- Au3 Bi1 In1 Sn1 (space group R3, #146): DFT (PBEsol) density of electronic states g(E) within roughly 0.2 eV on either side of the Fermi level 0.417 states/eV per atom
- Pb2MgSbAs (space group Cmc21): DFT (PBEsol) average volume per atom 28.3 Å³/atom
- Sc2GaAlN4 (space group Cm): r2SCAN+rVV10 (remark: doubtful: it includes the strain energy of another functional's geometry) heat of formation -1.52 eV per atom
- C2H6Cd (space group P21/c, #14): revM11 calculated minimum vertical band gap 10.11 eV